Simulation summary

crystal	symmetry	method	result
Hg2CdTe2S	Cmc2_1	r2SCAN+rVV10	bandgap pressure coefficient α_P 50.5 meV/GPa; computed ∂E_g/∂(ln V) -2.43 eV; computed derivative of the smallest direct gap with respect to ln V -2.43 eV; hydrostatic bulk modulus 48.2 GPa
CsCl-type LaTl	-	r²SCAN	formation energy from the elements -0.54 eV per atom